Calculated properties

Formula; Space group; Theory; Linear specific heat coefficient including spin-orbit effects [mJ/(mol K²)]
KBi₃; Pm3̄m, cubic; PBEsol with the coupling to phonons, with spin-orbit coupling; 26.25